First-principles data

| Crystal | Space group | Functional | Shortest wavelength at which a waveguide's dispersion is anomalous [nm] |
|---|---|---|---|
| NaScTi2O6 | C2/c | MPB, on r2SCAN with the gap of HSE06 | 669 |